First-principles data

With r2SCAN+rVV10, we obtain for Sb ad-cluster of 4 atoms on Al(111) (lowest form found, unreacted with the surface) (remark: this method missed its lab check) a binding energy per atom relative to isolated adatoms (positive = bound) of -0.22 eV, an E_(N−1) + E1 − EN (adsorbed clusters and isolated adatom) of -0.35 eV, a cluster binding energy per atom with respect to atoms in vacuum (> 0 if bound) of 3.05 eV and an energy to split into supported clusters of 2 and 2 atoms of -0.22 eV.